Calculated properties

[r2SCAN+rVV10] hydroxylated monoclinic HfO2(-111), with 2.3 terminal OH and 2.3 bridging OH per nm², band of the O-H stretch of hydrogen-bonded OH bonded to two Hf (3 modes per cell) at the reacting site before the step O-H* + TaCl5 → O-TaCl4* + HCl, 1.3 nm² cell (remark: not checked against measurements): per-cell infrared absorption intensity for light polarized normal to the surface = 110 km/mol
[PBEsol on HSE06 geometries] cubic diamond (carbon), substitutional Ru dopant, charge -1, spin 1/2, about C3v symmetry, nucleus: C with 3 C at 1.49 to 1.50 Å and 1 Ru at 1.81 Å, 1.81 Å from the atom with the most spin: ¹³C isotropic hyperfine parameter a_iso = 63.2 MHz, dipolar ¹³C hyperfine coupling constant T (A∥ = a_iso + 2T) = 23.4 MHz, Voronoi atomic spin population ρ = 0.194 electrons
[rev-vdW-DF2] sublimation 1/2 Al2(C6H14NO)2(Me)4(s) → AlC8H20NO(g) (C6H14NO has SMILES CC(C)N([O-])C(C)C), molecular crystal, space group P-1, 1 formula unit per primitive cell (remark: this method missed its lab check on differences between like compounds): zero-point contribution to ΔH_sub = -4.7 kJ/mol
[RPBE on r2SCAN geometries] TiN [Fm-3m], Sn migration by the vacancy mechanism, on N's site, paired with a vacancy of N (remark: not checked against measurements): Eb(solute–vacancy), with Eb > 0 for attraction = 0.28 eV
[PBEsol] 3-atom Co cluster on the bare RuAl(110) surface, lowest flat-lying form: d_min(Co-Co) in the cluster = 2.27 Å, shortest distance to a surface Ru atom = 2.33 Å, total Bader charge of the cluster = -0.58 e, net spin magnetisation of the cluster by Hirshfeld partitioning = 5.7 Bohr magnetons, cluster adhesion energy referenced to the unrelaxed gas-phase cluster in its supported shape (positive means bound) = 9.30 eV
[r²SCAN] zirconium disilicide (ZrSi2) [Cmcm], Al_{i} diffusion, axes c < a < b (remark: not checked against measurements): activation energy for migration within the (010) plane = 1.45 eV, upper bound on the 3D migration barrier = 3.51 eV, transition-state solution energy of Al, highest saddle, vs. elemental bulk Al = 3.93 eV
[r2SCAN + transition-state theory] interstitial H in amorphous In-Ga-Sn-Zn oxide (In:Ga:Sn:Zn = 2:1:1:2), 145-atom sample no. 3 (remark: a learned potential made the glass; the activation energy is too high, to judge by measurements on In-Ga-Zn oxides): defect diffusivity at 100 °C in charge state +1, as log10(D in cm²/s) = -14.2, defect diffusivity at 200 °C in charge state +1, as log10(D in cm²/s) = -11.6, defect diffusivity at 300 °C in charge state +1, as log10(D in cm²/s) = -9.9, defect diffusivity at 400 °C in charge state +1, as log10(D in cm²/s) = -8.7
[r²SCAN] amorphous In-Ga-Zn-O (In:Ga:Zn = 10:1:1), 14 non-hydroxyl O atoms (those within 4 Å of the defect) at interstitial H (charge -1; as a hydroxyl; nearest metals In at 2.4 Å, In at 2.7 Å, In at 2.8 Å, Ga at 2.9 Å and In at 3.4 Å) (remark: not checked against measurements; a learned potential made the glass; the structure isn't a minimum in HSE06; it may ionize in a larger cell; metals trap two of the electrons, and in HSE06 such forms are almost never as stable as charge +1; includes a lasting rearrangement of the glass; without the cell's charged background, about 0.2 eV higher per unit of positive charge): average defect-induced change in the initial-state O 1s binding energy of the same atoms = -0.01 eV
[r2SCAN on HSE06 geometries] zirconium(IV) silicate (ZrSiO4) [I41/amd], F on the O site next to a missing O atom, charge -2, spin 1/2, about Cs symmetry, nucleus: Zr with 6 O at 2.11 to 2.33 Å and 1 F at 2.26 Å, 3.38 Å from the atom with the most spin: Voronoi atomic spin population ρ = 0.027 electrons
[ωB97M-V with measured sublimation enthalpies] the reaction Rh(MeCp)(chd)(g) + 33/4 O2(g) → Rh(s) + C6H6(g) + 6 CO2(g) + 9/2 H2O(g), chd: 1,3-cyclohexadiene (remark: this method missed its lab check): enthalpy of reaction at 298 K = -36.63 eV
[ωB97M-V/C-PCM//B3LYP-D4] Si–Si bond rupture in aqueous medium with OH⁻ as the etching species (silicon represented by the cluster Si(OH)3–SiH2SiH3), 3 further explicit waters, etchant at 1 mol/L, associative path (remark: this method missed its lab check): ΔG‡(25 °C, largest rise from reactants or any earlier minimum) = 45.9 kJ/mol, decadic logarithm of the Eyring–Polanyi rate per bond in s⁻¹ at 25 °C with etchant at 1 mol dm⁻³ = 4.8
[DD-PBE0 on HSE06 geometries] gallium monoarsenide (GaAs), O on the As site next to Si on the Ga site, charge +1, spin 1/2, about C1 symmetry, nucleus: As with 4 Ga at 2.44 to 2.46 Å, 2.46 Å from the atom with the most spin (remark: this charge is never the stable one): ⁷⁵As nuclear quadrupole coupling constant = -18.3 MHz, Voronoi atomic spin population ρ = 0.053 electrons
[RPBE//rev-vdW-DF2] Hf(HBr)NBr2 on the Hf/N-terminated (100) surface of HfN (remark: the same calculation in rev-vdW-DF2 missed its lab check): energy of formation from Hf(s), HBr(g), NH3(g) and H2(g) = -4.35 eV
[r2SCAN ΔSCF on r2SCAN+rVV10 geometries] bare TiO2 anatase (101) surface, C atom (in C3H9Si; bonded to 3 H and Si; one of 3 alike) of the adsorbed product of the step SiMe3(NMe2) → SiMe3* + NMe2*, coverage 0.86 per nm² (remark: not checked against measurements; the product may have lower forms): C 1s core-level shift (CLS) from the C site with 3 H and one Si as nearest neighbors in an isolated DMATMS molecule = -0.11 eV
[TASK on r2SCAN geometries] MgZnO2 (Pmc21) with Si on 3.12% of the Zn sites (6.6×10²⁰ cm⁻³), ordered alloy, periodic array of neutral dopants, at the undoped r2SCAN lattice, no spin-orbit coupling (remark: not checked against measurements): change in VBM energy due to doping, with the host atom cores as reference = 0.020 eV, valence-band-edge spectral weight after doping = 89 %, Si share of the VB edge = 0.0 %, doping-induced conduction band edge shift (aligned at the host cores) = -0.145 eV, spectral weight retained by the conduction band edge = 98 %, Si share of the CB edge = 0.7 %
[r²SCAN] amorphous In-Ga-Zn-O (In:Ga:Zn = 2:1:3), Zn atom (bonded to 4 O at 1.90 to 2.00 Å), defect-free, quenched sample 6 (remark: such values missed their lab check; a learned potential made the glass): ⁶⁷Zn quadrupole coupling constant (C_Q) = -19.3 MHz, asymmetry parameter η of the electric field gradient tensor = 0.64
[PBEsol] tetragonal P42/nmc HfO2 co-doped with La on 6.25% of cation sites and H on 3.12% of anion sites, stress-free, one quasi-random Hf30La2O62H2 cell (remark: the same calculation in r2SCAN+rVV10 missed its lab check; the tetragonal cell is distorted, and is tetragonal only on average): mean strain-clamped static permittivity, electronic plus ionic = 38.2, smallest principal component of the clamped static dielectric tensor = 29.8, intermediate principal value of the clamped static dielectric tensor = 39.6, greatest principal value of the static relative permittivity tensor at zero strain change = 45.2
[r2SCAN+rVV10] a shorted capacitor of polar (Pca21) Hf0.5Zr0.5O2 (111) between Ir(111) electrodes, 6 cation planes thick, ordered alloy, fcc Ir strained to fit the film, abrupt single-domain model, polarization counted from cubic fluorite, with 1 O removed for each outermost cation at its top interface, polarized toward the top interface, planes counted from the interface that the polarization points away from (remark: not checked against measurements): out-of-plane polar off-centering of cations relative to anions in cation plane 1 = 0.09 Å, out-of-plane polar off-centering of cations relative to anions in cation plane 2 = 0.14 Å, out-of-plane polar off-centering of cations relative to anions in cation plane 3 = 0.13 Å, out-of-plane polar off-centering of cations relative to anions in cation plane 4 = 0.13 Å, out-of-plane polar off-centering of cations relative to anions in cation plane 5 = 0.12 Å
[PBEsol on r2SCAN geometries] TiSi2 [Cmcm], Y on Si's site, the lowest of the inequivalent sites (remark: not checked against measurements): solution energy of Y relative to bulk Y and bulk Si = 2.25 eV
[r²SCAN] amorphous In-Ga-Zn-O (In:Ga:Zn = 1:2:1), In atom (bonded to 6 O; 2.64 Å from the defect) at interstitial H (charge +1; as a hydroxyl; nearest metals Zn at 2.3 Å, In at 2.4 Å, Ga at 2.6 Å, In at 2.6 Å and Ga at 2.8 Å) (remark: such values missed their lab check, which had only other elements; a learned potential made the glass): ¹¹⁵In NQCC (C_Q) = 155 MHz, asymmetry parameter η of the electric field gradient tensor = 0.35
[r2SCAN ΔSCF on r2SCAN+rVV10 geometries] (0001)-oriented β-Si3N4 with surface concentrations of 6.0 × 10¹⁴ NH2/cm² and 6.0 × 10¹⁴ NH/cm², O atom (in a molecule with no bond to the surface; bonded to C and Si; one of 4 alike) of intact adsorbed Si(OEt)4, coverage 0.67 per nm² (remark: not checked against measurements): O 1s BE shift from O bonded to C and Si in TEOS vapor = -0.51 eV, initial-state part of the O 1s shift (relative to O bonded to C and Si in gaseous Si(OEt)4) = 0.14 eV, final-state (screening) part of the O 1s shift (relative to O bonded to C and Si in gaseous Si(OEt)4) = -0.65 eV
[r2SCAN ΔSCF on r2SCAN+rVV10 geometries] hydroxyl-terminated wurtzite ZnO(0001) with bridging OH at a surface density of 5.6 nm⁻², surface O atom (bonded to 3 Zn, and to In of the adsorbate; 0.1 Å below the adsorbate-free surface's top heavy atom) beside the adsorbed product of the step O-H* + InEt3 → O-InEt2* + C2H6, coverage 0.92 per nm² (remark: its lab check passed, but had no case like this; the slab has an unscreened polarization field; the slab's own field lowers the top's lines by roughly 0.2 eV against the substrate's; the product may have lower forms): O 1s BE (vs. E_vac of the adsorbate-free surface, one-point calibration to experiment) = 532.40 eV, O 1s relative binding energy (substrate line set to zero) = -0.88 eV, initial-state term of ΔEB(O 1s) relative to the substrate line = -0.74 eV
[r2SCAN + harmonic transition-state theory] an O vacancy near the interface of SiO2 on Ge(001), 0.5 Å into the amorphous SiO2 from interface 1, total charge +1, reaction: Si-H-Ge → Si-Ge + H on a nearby anion (remark: one path at one site in one model; the products have a lower arrangement; only H's modes are counted; no tunnelling; not checked against measurements): hydrogen/deuterium rate ratio of the back reaction at 125 °C = 4.5, hydrogen/deuterium rate ratio of the back reaction at 400 °C = 2.6
[HISS] a regular Ge-Ge bond with added F near the interface of nitrided GeO2 on Ge(001), 1.1 Å into the Ge from interface 2 (remark: one site in one model; its rebonding leaves an atom further out short of a bond; not checked against measurements): E_bind of F (isolated-atom reference, positive = stable against loss of the atom), same charge +1 with and without the atom = 4.83 eV
[RPBE//r2SCAN+rVV10] Ge(001)-(2×1) with all other surface sites capped by H, reaction F* + H* → HF(g) (recombinative desorption) at facing atoms of two dimer rows (Ge-F and Sn-H), 2.56 nm² cell (remark: r2SCAN+rVV10 missed its lab check on barriers; a state with two lone dangling bonds may have a lower, spin-polarized form): activation energy = 1.58 eV, backward barrier from the adsorbed products = 0.54 eV, overall energy barrier including desorption (largest rise from any state to a later one) = 1.58 eV
[HSE06 on r2SCAN geometries] amorphous In-Ga oxide (In:Ga = 3:1), O atom (neighbours In at 2.08 Å (which has 4 O), In at 2.09 Å (4 O), In at 2.18 Å (6 O); 2.89 Å from the defect) at an O vacancy with one H 3.4 Å away (charge 0; as H on metal; the missing O was bonded to 2 In and 1 Ga; the metals nearest to the vacant site are In at 2.0 Å, In at 2.1 Å, In at 3.4 Å, In at 3.5 Å and In at 3.7 Å) (remark: not checked against measurements; a learned potential made the glass; this form is never the stable one in HSE06): ¹⁷O a_iso = -99.0 MHz, ¹⁷O HFC tensor principal value of least magnitude = -73.0 MHz, principal value of A(¹⁷O) with the second-largest magnitude = -74.0 MHz, ¹⁷O hyperfine coupling Azz (largest-magnitude principal value) = -152 MHz
[binary-encounter-Bethe (BEB) theory on G0W0 levels//ωB97X-D3(BJ)] gaseous CrBr2, name: chromium dibromide (remark: not checked against measurements): peak value of the total electron ionisation cross-section Q_ion = 12.0 Å², electron energy at the peak of the ionisation cross section = 67 eV
[rev-vdW-DF2] gaseous Ga(C8H14NO)(NMe2)2 (C8H14NO has SMILES CC([O-])=CC(C)=NC(C)C), from the crystal with space group P21/c, 4 formula units per primitive cell: smallest harmonic vibrational wavenumber ν̃_min = 30 1/cm
[RPBE//rev-vdW-DF2] N2O* → NO* + N* on Ru(0001) precovered with 9.8 CO/nm², 1.02 nm² cell (remark: not checked against measurements): reaction energy E_rxn, non-interacting separate adsorbates = -1.19 eV
[r²SCAN] a-InGaO (In:Ga = 1:2), O atom (bonded to 3 Ga; 2.44 Å from the defect) at an O vacancy with two H 3.5 and 4.1 Å away (charge 0; as two H on metals; the missing O was bonded to 1 In and 2 Ga; the metals nearest to the vacant site are Ga at 2.0 Å, In at 2.0 Å, Ga at 2.3 Å, In at 3.0 Å and In at 3.5 Å) (remark: such values missed their lab check; a learned potential made the glass): NQCC C_Q for ¹⁷O = 3.99 MHz, asymmetry parameter η of the electric field gradient tensor = 0.63
[RPBE//r2SCAN+rVV10] clean Si0.5Ge0.5(100)-p(2×2) with asymmetric dimers after uptake of 6.5 Cl/nm², reaction 1/2 Cl2(g) → Cl(surface), 1.23 nm² cell (remark: r2SCAN+rVV10 missed its lab check on metals; one random arrangement of the alloy): integral reaction energy at this coverage, averaged from zero coverage = -2.01 eV, coverage-averaged reaction energy, 4.9 nm⁻² → this coverage = -1.89 eV
[r2SCAN+rVV10] initially bare monoclinic WO3 (001) surface at a HCl coverage of 0.9 nm⁻², 1.08 nm² cell: mean Bader charge per added chlorine atom bonded to 1 W = -0.58 e, average Cl–W bond length of added Cl bonded to 1 W = 2.518 Å